Calculated properties

r2SCAN+rVV10 gives the reaction O-H* + Mo(NtBu)2(NMe2)2 → O-Mo(NtBu)2(NMe2)* + HNMe2 (Mo(NtBu)2(NMe2)2 = bis(tert-butylimido)bis(dimethylamido)molybdenum) on methylated amorphous SiO2 (a model of SiOCH), with 2.8 Si-CH3 and 1.4 OH per nm² (1.45 nm² cell) (remark: one patch of a glass that a learned potential made; the slab may have a lower form) a length of the Mo-O bond created by the reaction, measured in the product of 1.95 angstrom.

r2SCAN+rVV10 gives the reaction O-H* + MoOF4 → O-MoOF3* + HF on TiN(111) terminated by a full O overlayer where the next N plane would sit, with one H per three O (0.93 nm² supercell) a length of the Mo-O bond created by the reaction, measured in the product of 2.12 angstrom.